{"compound": "LiMg8Zn8Si16P31", "space_group": "P1", "method": "LAK", "magnetic moment per atom [μB per atom]": 0.0}